Calculations on a surface Ta atom (bonded to 5 N, and to C of the adsorbate; 0.5 Å below the adsorbate-free surface's top heavy atom) beside reacted CH3F (split into CH3 (on Ta) and F (on Ta)) on bare cubic TaN(100), distorted (coverage 0.65 per nm²) with RPBE ΔSCF on r²SCAN+rVV10 geometries (remark: its lab check passed, but had no case like this; the thin slab distorts; the surface is metastable, as it has a lower form; the slab is probably too thin, so it may be 0.4 eV off; other products may be lower) yield a ΔBE(Ta 4f7/2) vs. the substrate peak of -0.31 eV.